Neutral antisite Al on the Ru sublattice in RuCuAl4 (I4/mmm) (24-atom cell) was studied in r2SCAN, where its average nearest-neighbor outward relaxation at the defect site equals 0.011 Å and its max. displacement of host atoms equals 0.109 Å.